Calculated properties

Compound & System & Functional & Remark & Quadrupole coupling C_Q of ¹¹⁵In [MHz] \\
\hline
amorphous InGaZnO4 of low density (4.75 g/cm³) & In atom (bonded to 4 O and 1 H; to 5 O without the defect; 2.07 Å from the defect) at an O vacancy holding two H (charge +2; as one H on metal and a hydroxyl; the missing O was bonded to 1 In, 1 Ga and 1 Zn; nearest metals Ga at 1.8 Å, In at 2.1 Å, Zn at 2.6 Å, Ga at 3.1 Å and Zn at 3.8 Å) & HSE06 on r2SCAN geometries & such values missed their lab check, which had only other elements; a learned potential made the glass & 191 \\